## interstitial gallium impurity in amorphous hydrogenated carbon (a-C:H, 36% H), 0 charge state, average over supercells
HSE06 on r²SCAN geometries results
remark: not checked against measurements; the glass is a bond-switching model; charge or spin leaves the guest in some cells; a lower path may be missing
barrier to diffuse 10 Å from its lowest-energy site: 2.62 eV

## bare RuAl(110), surface Ru atom (bonded to 6 Al and 4 Ru, and to Al of the adsorbate; level with the adsorbate-free surface's top heavy atom) beside reacted AlMeCl2 (split into CH3AlCl (on Ru) and Cl (on Al and Ru)), coverage 1.00 per nm²
RPBE ΔSCF on r²SCAN+rVV10 geometries results
remark: its lab check passed, but had no case like this; its calibration, in a metal, may not carry over; other products may be lower
ruthenium 3d5/2 electron binding energy below the Fermi level after calibration against a single experimental peak: 278.71 eV

## CH3OH surface species on an Al3Ta(110) slab with aluminum termination
RPBE//rev-vdW-DF2 results
remark: the same calculation in rev-vdW-DF2 missed its lab check
surface binding energy of the adsorbate, Eb (negative if bound): -0.29 eV
E_form (ref. CH4(g), H2O(g), H2(g)): 1.00 eV

## bulk InP (F-43m) in which 3.12% of the phosphorus sites are occupied by selenium (impurity density 6.1×10²⁰ cm⁻³), periodically arranged neutral impurities, cell dimensions from r2SCAN+rVV10 for the undoped crystal, no spin-orbit interaction
LAK on r²SCAN geometries results
remark: not checked against measurements
number of delocalised electrons contributed per dopant: 1

## reaction Mo((CH3)3CN)2(N(CH3)2)2* → Mo(CH3C(CH2)(CH3)N)((CH3)3CN)(N(CH3)2)2* + H* on Mo(321)
r²SCAN+rVV10//rev-vdW-DF2 results
remark: the same calculation in rev-vdW-DF2 missed its lab check
intrinsic activation energy of the surface step, from the adsorbed reactant: 0.58 eV
transition-state energy relative to the gas-phase reactant: -4.73 eV

## α-cristobalite SiO2(101) with 4.9 OCH3 per nm², recoil ejection of H from the surface, kick along the outward normal to the H atom, which has 1 H-C bond to the surface and is outermost, 1.63 nm² cell at 0 K, one trajectory after a recoil of 4.96 eV
r²SCAN molecular dynamics results
highest force resisting the escape of H from the surface: 4.44 eV/Å
vertical rise Δz of H at maximum force: 0.44 Å
polar ejection angle θ as the H clears the surface: 20 degrees
lateral KE of the ejected H as it comes clear: 0.03 eV
E_kin of the slab at the instant the ejected H clears the surface: 0.33 eV
displacement of the most displaced slab atom as the hydrogen atom clears the surface: 1.18 Å

## Co(0001)-supported Ag4 cluster, minimum-energy piled-up or vertical arrangement
RPBE results
shortest Ag-Ag bond length in the cluster: 2.83 Å
distance to the nearest surface Co atom: 2.64 Å
net Bader charge of the cluster: -0.04 e
Σm_Hirshfeld over the cluster atoms (spin only): 0.1 Bohr magnetons
adhesion energy of the cluster to the support, without cluster relaxation energy (positive = attractive): 4.77 eV

## separation of gas-phase Pd(O2CH) into neutral Pd and O2CH fragments
ωB97M-V//ωB97X-D3(BJ) results
remark: not checked against measurements
D_0: 2.89 eV

## Cu(111) (clean surface), reaction SiMe2(nOct)(NMe2) → SiMe2(nOct)* + NMe2* (SiMe2(nOct)(NMe2) = (dimethylamino)dimethyl(octyl)silane), 1.48 nm² of surface per supercell
optB88-vdW//r²SCAN+rVV10 results
remark: not checked against measurements
E(adsorbed products) − E(separated reactants): -0.86 eV

## tetragonal LaNiBN (P4/nmm, No. 129), r2SCAN-optimized geometry
r²SCAN + Boltzmann transport with a constant relaxation time results
remark: this method missed its lab check on Hall coefficients for a constant mean free path
ordinary Hall coefficient for B ∥ a and ωcτ ≪ 1 at 295 K (RH < 0 for electrons): -2.10 ×10⁻¹⁰ m³/C
295 K low-field ordinary Hall coefficient (B along c, electrons negative, holes positive): -0.594 ×10⁻¹⁰ m³/C
ordinary ⟨RH⟩ (295 K, B → 0, orientation average): -1.60 ×10⁻¹⁰ m³/C

## gaseous Hdmap, 10 Pa in 100 Pa of N2, Hdmap: 1-dimethylamino-2-propanol
unimolecular rate theory on ωB97M(2)//PBE0-D3(BJ) results
remark: the same calculation in ωB97M-V missed its lab check on main-group rates; faster routes may be missing
log₁₀ k_uni,tot (s⁻¹), upper bound for one-step decomposition at T = 100 °C: -25.5
log₁₀ k_uni,tot (s⁻¹), upper bound for one-step decomposition at T = 200 °C: -16.2
log₁₀ k_uni,tot (s⁻¹), upper bound for one-step decomposition at T = 300 °C: -9.8
log₁₀ k_uni,tot (s⁻¹), upper bound for one-step decomposition at T = 400 °C: -5.2
conservative (lower-bound) decomposition temperature, total one-step unimolecular rate of 0.01 s⁻¹: 495 °C

## Ni2Al3 (P-3m1), randomly placed interstitial O atoms, 3.0 per 100 lattice sites, begun on the site that a DFT search chose
LDA on PBEsol geometries results
remark: the interstitials may not be on their most stable site; many interstitials left their starting site
electronic density of states at the Fermi energy, N(EF): 0.27 states/(eV atom)

## gadolinium-doped ZrO2 in the polar Pca2_1 phase, Gd on 6.25% of cation sites with compensating V_O on 1.56% of O sites, (001)-oriented film, ε = +2% (biaxial), one Zr30Gd2O63 special quasirandom structure, monodomain, x1 along the long cell axis, x3 along P referenced to fluorite
DFT-LDA results
remark: not checked against measurements
piezoelectric stress constant e33: -1.98 C/m²
piezoelectric stress constant e31: -1.47 C/m²
piezoelectric stress constant e32: -1.60 C/m²
piezoelectric stress constant e15: -0.22 C/m²
piezoelectric stress constant e24: 0.72 C/m²

## Ge–H bond-breaking reaction between HCl and the GeH(GeH3)2–H cluster model of Ge in water, explicit solvation by 3 extra waters, 1 molar etchant in preassociated form, direct channel, not via an adduct
B3LYP-D4/C-PCM results
remark: this method missed its lab check; ωB97M-V's barriers for Ge and SiGe are far above those from measured etch rates
rise in G at 25 °C evaluated between the same two points as the ωB97M-V barrier: 114.6 kJ/mol

## post-reactive complex for MoOCl3 + AlI3 → MoOCl2I + AlClI2 (ligand exchange, gas phase), doublet state
ωB97X-D3(BJ) results
relative entropy at 298 K and 1 bar (vs. separated reactants): -187.1 J/(mol K)
r(Mo–I) for the extra bond linking the two reactants: 2.73 Å
Mayer bond order of the additional Mo–I bond between the two reactants: 0.80
r(Cl–Al) for the extra bond linking the two reactants: 2.23 Å
Mayer bond order of the additional Cl–Al bond between the two reactants: 0.73
sum of Hirshfeld charges on the atoms of the first reactant: -0.08 e

## Ge-Ge bond cleavage by HF in the germanium cluster model GeH(GeH3)F-GeH3 in water, 1 M etchant, 3 more waters treated explicitly, direct channel with no intermediate adduct, distinct from the lowest-lying path found
PBE0-D3(BJ)/SMD//B3LYP-D4 results
remark: this method missed its lab check; ωB97M-V's barriers for Ge and SiGe are far above those from measured etch rates
Gibbs energy of activation at 25 °C taken as the largest increase from the reactants or any preceding minimum: 151.4 kJ/mol

## single Fe atom on suspended single-layer 1H-WSe2 with one V_Se in the top face, adsorption site on approach from below
r²SCAN+rVV10 results
Bader charge on the Fe atom: 0.60 e
Hirshfeld spin moment of Fe: 2.94 Bohr magnetons
net spin moment: 4 Bohr magnetons
shortest Fe-Se distance: 2.38 Å
shortest Fe-W distance: 3.02 Å

## low-density amorphous InGaZnO4 (4.75 g/cm³), H atom (neighbours In at 1.75 Å (which has 3 O); nearest O at 2.96 and 3.03 Å) at an O vacancy holding one H (charge +1; as H on metal; the missing O was bonded to 2 In and 1 Zn; nearest metals In at 2.1 Å, Zn at 2.5 Å, In at 2.6 Å, Zn at 2.9 Å and Zn at 3.7 Å)
r2SCAN meta-GGA results
remark: such values missed their lab check, which had only other elements; a learned potential made the glass
NQCC C_Q for ²H: 0.062 MHz
asymmetry parameter of the nuclear quadrupole interaction: 0.01

## the aqueous equilibrium C6H6O2 ⇌ C6H5O2⁻ + H⁺, ligand, in any protonation state: catecholate
PBE0-D3(BJ)/SMD//B3LYP-D4 with no outer waters and a literature proton hydration energy results
remark: the same calculation in ωB97M-V/SMD missed its lab check; the method's mean absolute error on like measurements is 3.8 log units
ionisation constant pKa at 25 °C: 13.4

## amorphous Al2O3 with 7.2 F per nm², reaction MoF6 → MoF5* + F*, 1.11 nm² cell
r²SCAN+rVV10 results
remark: one patch of a glass that a learned potential made; the slab has a lower form
d(Mo–O) of the new bond in the product: 1.80 Å
d(F–Al) of the new bond in the product: 1.66 Å

## Cl-covered Si(001)-2×1, strained by −1.5% in its plane, reaction H2(g) + Cl* → H* + HCl(g) (exchange with a surface group; the two bonds swap partners) at a surface Si atom, slab model with a 2.29 nm² lateral cell
rev-vdW-DF2//r²SCAN+rVV10 results
remark: not checked against measurements
reactant adsorption energy (negative if bound): -0.04 eV
overall reaction energy, from separated reactants to separated products: 0.75 eV
reaction energy from separated reactants to adsorbed products, before desorption: 0.61 eV
E_des of the gaseous product: 0.14 eV

## hexagonal aluminum nitride (P63mc, No. 186), cleavage through a sheet of interstitial H in the (10-10) plane, wurtzite, 12.95 H atoms/nm² (2 per primitive surface cell), charge-neutral supercell, cleaved across an interlayer spacing of 1.79 Å, both faces terminated by Al and N
HSE06 on r²SCAN geometries results
remark: not checked against measurements; may depend on the slab's thickness; the guests' form in the crystal is probably only metastable
change in relaxed work of separation per H atom (bulk-to-surface segregation energy, negative if embrittling): -2.23 eV
relative change in relaxed cleavage energy compared with the pristine crystal: -98.8 %
relaxed work of separation W_sep (both surfaces combined): 0.055 J/m2

## W at the coincidence interface of Mo(110) with Ru(0001), one solute atom per 1.05 nm², matched at 15:16 surface cells, rotated by 24.7°, Ru strained by 3% and 0.9%
r2SCAN meta-GGA results
remark: not checked against measurements; an idealized interface, with no sites tried inside the Ru
surface segregation energy, substitutional solute in bulk Mo to the Mo fracture surface, negative if bound: 0.01 eV

## gas-phase reaction Ag(dmap) + H2O → Ag(OH) + Hdmap, dmap: 1-dimethylamino-2-propoxo
transition-state theory on ωB97M-V//PBE0-D3(BJ) results
remark: not checked against measurements; the saddle lies below the separated products; the reactants first form a complex; the barrier from the reactants' complex may be much higher
log10 of the pseudo-first-order rate constant in s⁻¹ at 100 Pa of co-reactant and 200 °C: 4.0
log10 of the pseudo-first-order rate constant in s⁻¹ at 100 Pa of co-reactant and 300 °C: 4.6
log10 of the pseudo-first-order rate constant in s⁻¹ at 100 Pa of co-reactant and 400 °C: 5.1